Compound; Symmetry; System; Functional; Frequency at 50% cumulative lattice thermal conductivity for 100 nm grains [cm-1]; Frequency at 90% cumulative lattice thermal conductivity for 100 nm grains [cm-1]
Y₃IrO₆; #148; at 600 K; r²SCAN; 65; 178